Calculated properties

Q: What does DFT-r2SCAN give for the Mössbauer signal from 193Ir nuclei in Na5IrO6 [C2/m, #12]?
A: The quadrupole splitting (Ir) is 0.98 mm/s, the field gradient Vzz (Ir) is 6.31 ×10²¹ V/m² and the field gradient's asymmetry (Ir) is 0.20.

Task: estimate the DFT-r2SCAN result for the Mössbauer signal from 197Au nuclei in Ba2Cu3AuSb4 [P-4m2, #115].
Answer: quadrupole splitting (Au) -0.24 mm/s, field gradient Vzz (Au) -2.31 ×10²¹ V/m² and field gradient's asymmetry (Au) 0.00

Q: What does DFT-r2SCAN give for the Mössbauer signal from 197Au nuclei in Ta4Nb3Au [Pmmm, #47]?
A: The quadrupole splitting (Au) is 1.73 mm/s, the field gradient Vzz (Au) is 15.9 ×10²¹ V/m² and the field gradient's asymmetry (Au) is 0.39.

Q: What does DFT-r2SCAN give for the 197Au Mössbauer spectrum of CaAuF6 [P-1]?
A: The quadrupole splitting (Au) is -1.83 mm/s, the field gradient Vzz (Au) is -17.3 ×10²¹ V/m² and the field gradient's asymmetry (Au) is 0.04.